First-principles data

We ran transition-state theory on r2SCAN+rVV10 on the etch step (*O)2(*SiH)SiH + HCl(g) → (*O)2SiHCl + *SiH2 (HCl breaking the Si-Si dimer bond; O inserted in two of its back bonds) on Si(100) 2×1 with both atoms of every dimer bearing one H (A = 1.18 nm² per surface cell) (remark: this method missed its lab check on barriers) and found that its log10 of the rate of crossing the barrier in s⁻¹ (from the gas at 1 Torr, per free site, 25 °C) is -14.3, its log10 of the rate of crossing the barrier in s⁻¹ (from the gas at 1 Torr, per free site, 250 °C) is -6.8, its log10 of the rate of crossing the barrier in s⁻¹ (from the gas at 1 Torr, per free site, 600 °C) is -2.7 and its log10 of the rate constant of crossing the barrier in s⁻¹ (from the adsorbed state, 25 °C) is -7.1.
We ran transition-state theory on HSE06-D3(BJ)//r2SCAN+rVV10 with a ωB97M-V cluster correction on the etch step (*N)2(*NH)SiH + H2O(g) → (*N)2SiH(OH)···*NH2 (H2O adding across the Si-N back bond (to *NH)) on β-Si3N4(0001) with 6.0 NH2 and 6.0 NH per nm² (1.50 nm² cell) (remark: r2SCAN+rVV10 missed its lab check on barriers) and found that its log10 of the rate of crossing the barrier in s⁻¹ (from the gas at 1 Torr, per free site, 25 °C) is -19.6, its log10 of the rate of crossing the barrier in s⁻¹ (from the gas at 1 Torr, per free site, 250 °C) is -10.4, its log10 of the rate of crossing the barrier in s⁻¹ (from the gas at 1 Torr, per free site, 600 °C) is -5.4, its log10 of the rate constant of crossing the barrier in s⁻¹ (from the adsorbed state, 25 °C) is -15.5, its log10 of the rate constant of crossing the barrier in s⁻¹ (from the adsorbed state, 250 °C) is -3.8 and its log10 of the rate constant of crossing the barrier in s⁻¹ (from the adsorbed state, 600 °C) is 2.4.
We ran transition-state theory on HSE06-D3(BJ)//r2SCAN+rVV10 with a CCSD(T) cluster correction on the etch step (*O)3Si(OCH3) + H2O(g) → (*O)2Si(OCH3)(OH) + *OH (H2O breaking the Si-O back bond) on OH-terminated SiO₂(101) (α-cristobalite, single silanols, 4.9 OH nm⁻²) (1.63 nm² slab model) (remark: r2SCAN+rVV10 missed its lab check on barriers) and found that its log10 of the rate of crossing the barrier in s⁻¹ (from the gas at 1 Torr, per free site, 25 °C) is -20.6, its log10 of the rate of crossing the barrier in s⁻¹ (from the gas at 1 Torr, per free site, 250 °C) is -11.0, its log10 of the rate of crossing the barrier in s⁻¹ (from the gas at 1 Torr, per free site, 600 °C) is -5.8, its log10 of the rate constant of crossing the barrier in s⁻¹ (from the adsorbed state, 25 °C) is -19.8, its log10 of the rate constant of crossing the barrier in s⁻¹ (from the adsorbed state, 250 °C) is -6.0 and its log10 of the rate constant of crossing the barrier in s⁻¹ (from the adsorbed state, 600 °C) is 1.3.
We ran transition-state theory on HSE06-D3(BJ)//r2SCAN+rVV10 on the etch step (*Si)2GeCl2 + Cl2(g) → (*Si)GeCl3 + *SiCl (Cl2 breaking the Ge-Si back bond; once the site has reacted with 1 Cl2) on Si0.5Ge0.5(100)-(2×1), with one Cl on each dimer atom (at a site where one Ge atom starts bonded to Cl at 2.14, Cl at 2.24, Si at 2.37, Si at 2.46 Å, 1.22 nm² cell) (remark: r2SCAN+rVV10 missed its lab check on barriers; a lower path may exist; includes the strain of a crowded layer; one random arrangement of the alloy) and found that its log10 of the rate of crossing the barrier in s⁻¹ (from the gas at 1 Torr, per free site, 25 °C) is -7.1, its log10 of the rate of crossing the barrier in s⁻¹ (from the gas at 1 Torr, per free site, 250 °C) is -3.1, its log10 of the rate of crossing the barrier in s⁻¹ (from the gas at 1 Torr, per free site, 600 °C) is -0.8, its log10 of the rate constant of crossing the barrier in s⁻¹ (from the adsorbed state, 25 °C) is -0.8 and its log10 of the rate constant of crossing the barrier in s⁻¹ (from the adsorbed state, 250 °C) is 4.4.
When the etch step (*Ge)GeCl3 + Cl(g) → *Ge• + GeCl4(g) (Cl• breaking the last Ge-Ge back bond; once the site has reacted with 2 Cl2) on Ge(100) 2×1 with both atoms of every dimer bearing one Cl (A = 1.28 nm² per surface cell) is calculated with transition-state theory on HSE06-D3(BJ)//r2SCAN+rVV10 (remark: this method missed its lab check on barriers; includes the strain of a crowded layer; semilocal DFT tends to lower or remove radicals' barriers; without the halogen atom's spin-orbit coupling), the log10 of the rate of crossing the barrier in s⁻¹ (from the gas at 1 Torr, per free site, 25 °C) is 1.2, the log10 of the rate of crossing the barrier in s⁻¹ (from the gas at 1 Torr, per free site, 250 °C) is 2.4 and the log10 of the rate of crossing the barrier in s⁻¹ (from the gas at 1 Torr, per free site, 600 °C) is 3.2.
When the etch step *NH + HF(g) → F (on 1 Al) + *NH-H (HF splitting its H-F bond) on AlN(101̄0) surface passivated with one fluorine atom on every top-layer aluminum and one hydrogen atom on every top-layer nitrogen (0.93 nm² slab model) is calculated with transition-state theory on rev-vdW-DF2//r2SCAN+rVV10 (remark: not checked against measurements), the log10 of the rate of crossing the barrier in s⁻¹ (from the gas at 1 Torr, per free site, 25 °C) is -17.8, the log10 of the rate of crossing the barrier in s⁻¹ (from the gas at 1 Torr, per free site, 250 °C) is -9.3, the log10 of the rate of crossing the barrier in s⁻¹ (from the gas at 1 Torr, per free site, 600 °C) is -4.6, the log10 of the rate constant of crossing the barrier in s⁻¹ (from the adsorbed state, 25 °C) is -15.2, the log10 of the rate constant of crossing the barrier in s⁻¹ (from the adsorbed state, 250 °C) is -3.7 and the log10 of the rate constant of crossing the barrier in s⁻¹ (from the adsorbed state, 600 °C) is 2.4.
We ran transition-state theory on HSE06-D3(BJ)//r2SCAN+rVV10 on the etch step HCl(g) → Cl (on 1 Ga) + H (on 1 As) (HCl splitting its H-Cl bond, starting over Ga and As) on (110) face of GaAs with no preadsorbed species (1.35 nm² slab model) (remark: not checked against measurements; a barrierless path may exist; a lower path may exist) and found that its log10 of the rate of crossing the barrier in s⁻¹ (from the gas at 1 Torr, per free site, 25 °C) is 1.9, its log10 of the rate of crossing the barrier in s⁻¹ (from the gas at 1 Torr, per free site, 250 °C) is 2.2, its log10 of the rate of crossing the barrier in s⁻¹ (from the gas at 1 Torr, per free site, 600 °C) is 2.5, its log10 of the rate constant of crossing the barrier in s⁻¹ (from the adsorbed state, 25 °C) is 5.2, its log10 of the rate constant of crossing the barrier in s⁻¹ (from the adsorbed state, 250 °C) is 7.7 and its log10 of the rate constant of crossing the barrier in s⁻¹ (from the adsorbed state, 600 °C) is 9.1.